Simulation summary

crystal	system	theory	remark	core-level Ga 2p binding-energy shift (relative to its element's mean in the defect-free film) [eV]
amorphous InGaZnO4 of low density (5.53 g/cm³)	Ga atom (neighbours O at 1.84, 1.87 and 1.87 Å; H at 1.56 Å; nearest metal Zn at 3.14 Å; 1.56 Å from the defect) at an O vacancy holding one H (charge -1; as H on metal; the missing O was bonded to 1 In and 2 Ga; nearest metals Ga at 1.6 Å, In at 2.3 Å, Ga at 2.6 Å, Zn at 3.5 Å and Ga at 3.5 Å)	HSE06 ΔSCF on r2SCAN geometries	not checked against measurements; a learned potential made the glass; metals trap two of the electrons, and in HSE06 such forms are almost never as stable as charge +1; includes a lasting rearrangement of the glass; without the cell's charged background, about 0.2 eV higher per unit of positive charge	0.03